formula, case, theory, remark, EB(Ni 2p3/2) − EB(substrate Ni 2p3/2) [eV]
"bare NiSi(010), in the setting Pnma, whose b is the shortest axis", "surface Ni atom (bonded to 5 Si, and to Mo of the adsorbate; level with the adsorbate-free surface's top heavy atom) beside reacted Mo(CO)6 (split into C5MoO5 (on Ni and Si) and CO (on Ni)), coverage 0.89 per nm²", PBEsol ΔSCF on r2SCAN+rVV10 geometries, "its lab check passed, but had no case like this; the thin slab distorts; the surface is metastable, as it has a lower form; other products may be lower", -0.90